Calculated properties

Within HSE06, KClF6 (R-3, #148) (+2.25% uniaxial strain along [11-20], other dimensions held) is found to have a calculated min. direct gap of 4.442 eV. RuCuAl (P4/nmm, #129) was studied in r²SCAN, where its N(E) within ~0.2 eV of EF equals 0.692 states/eV per atom. Within r²SCAN, Rh2ZnIn (P4/mmm, #123) (-1% biaxial strain in the (110) plane) is found to have a relative change in the (110) interplanar spacing of 0.807 %. TiHfTaGe6 (P2, #3) was studied in MACE-MPA-0 (machine-learned potential), where its volume equals 16.6 Å³ per atom. InBY4Sb6 (Cm, #8) was studied in r²SCAN (remark: without LO-TO splitting), where its maximum zone-center phonon frequency (no LO-TO splitting) equals 440 cm-1. K2Li4BiSb (Pmm2, #25) (-0.75% uniaxial strain along [001]) was studied in r²SCAN, where its volume equals 28.2 Å³ per atom. Within HSE06, Ge6SiC (R3m) (-0.5% uniaxial strain along [0001]) is found to have a N(E) within ~0.2 eV of EF of 0.055 states/eV per atom, a total energy per atom referenced to zero strain of 0.302 meV/atom and a tension-positive uniaxial stress of -0.981 GPa. Within r²SCAN, BeZn3S4 (P-43m, #215) is found to have a softest optical mode frequency at q = 0 (negative if unstable) of 97.16 cm-1, an average high-frequency dielectric constant of 5.317, a zero-frequency electronic refractive index (directional average) of 2.306 and a ne − no of 0.000. Within r²SCAN, CsRbNa2ZrTiO6 (Amm2, #38) is found to have an average bond length from Zr to its 5 closest atoms of 2.049 angstrom. Zn2GaAl (C2/m, #12) (at 16 GPa) was studied in LDA, where its N(E) within ~0.2 eV of EF equals 0.267 states/eV per atom and its mean Fermi speed equals 14.15 10⁵ m/s. MoNbS2Se2 (P-6m2, #187) (on the lattice of MoVS2Se2) was studied in HSE06+D3(BJ), where its N(E) within ~0.2 eV of EF equals 0.372 states/eV per atom. TaNbW10 (P-1, #2) was studied in PET-MAD-S 1.6 (machine-learned potential), where its heat of formation equals -0.04 eV per atom. LiSrN (P42/mmc) was studied in PET-OMat-S (machine-learned potential), where its volume equals 18.4 Å³ per atom. Ga7P6Sb (R3m) was studied in HISS, where its volume equals 21.1 Å³ per atom. Within PBEsol, Ti2Ni2GeSi (R3m, #160) is found to have a K0 of 166 GPa. Mg2Pd2Zn (Immm, #71) was studied in PET-OMat-S (machine-learned potential) (remark: without LO-TO splitting), where its maximum zone-center phonon frequency (no LO-TO splitting) equals 286 cm-1. YAlAs2 (P3m1, #156) was studied in MACE-MPA-0 (machine-learned potential) (remark: doubtful: the cell is unstable against strain in DFT), where its elastic modulus C44 equals 3.72 GPa and its polycrystalline Poisson's ratio ν (Hill average) equals 0.406. Cs2Sn2Cl5I (Amm2, #38) was studied in r²SCAN (remark: without LO-TO splitting), where its maximum zone-center phonon frequency (no LO-TO splitting) equals 258 cm-1. Sn2SiS3Se3 (P3m1) was studied in HSE06+D3(BJ), where its volume equals 21.6 Å³ per atom. Within HSE06, CsC2O2 (C2/m, #12) (-1.2% uniaxial strain along [010]) is found to have a calculated min. direct gap of 4.291 eV. Within LDA, YAgNiB2C (I-4m2, #119) is found to have a volume of 11.7 Å³ per atom. LaSnO (P4/nmm, #129) was studied in HISS+SOC, where its N(E) within ~0.2 eV of EF equals 0.192 states/eV per atom. Y2O2Te (I4/mmm) (+1.6% uniaxial strain along [100]) was studied in PBEsol, where its volume equals 18.8 Å³ per atom. Within PBEsol, Sc3AsS2 (Immm, #71) is found to have a K0 of 103 GPa. Within LDA, Sr2Cd2SiGe (P4mm) (on the lattice of Sr2Mg2SiGe) is found to have a N(E) within ~0.2 eV of EF of 0.207 states/eV per atom. Within LDA, CsRbTe (F-43m, #216) is found to have an average high-frequency dielectric constant of 3.623, a zero-frequency electronic refractive index (directional average) of 1.903 and a ne − no of 0.000. Within r²SCAN, BaLu2S4 (Fd-3m, #227) is found to have a softest optical mode frequency at q = 0 (negative if unstable) of 56.61 cm-1, an average high-frequency dielectric constant of 4.768, a zero-frequency electronic refractive index (directional average) of 2.183 and a ne − no of 0.000. Rb4HClBr2 (P2/m, #10) was studied in PBEsol, where its volume equals 35.8 Å³ per atom. Na2Te5 (C2/m, #12) was studied in r²SCAN, where its volume equals 34.3 Å³ per atom. AlBN2 (Pm, #6) (+2.4% biaxial strain in the (100) plane) was studied in r²SCAN+rVV10, where its softest optical mode frequency at q = 0 (negative if unstable) equals 281.6 cm-1, its direction-averaged lattice contribution to the thermal conductivity at 300 K equals 57.10 W m-1 K-1 and its isotopically pure lattice thermal conductivity κ_pure at 300 K, averaged over x, y and z equals 57.76 W m-1 K-1. Within HSE06, In5N3Sb2 (R-3m, #166) is found to have a heat of formation of 0.30 eV per atom. KLi3O2 (Pn-3m, #224) was studied in r²SCAN (remark: doubtful: the cell and its end members may not have kept one structure), where its mixing enthalpy with respect to Fm-3m Li2O and Fm-3m K2O equals 484.2 meV/atom.